crystal	symmetry	system	theory	E_surf [J/m2]
CdSe2Zn	P3m1, #156	(11-20) surface plane, film thickness 6.3 Å	MACE-MPA-0 (machine-learned potential)	0.3